Computed values

Formula; Space group; Method; Theoretical VBM–CBM gap [eV]
LaPtI; P-3m1; HISS; 1.40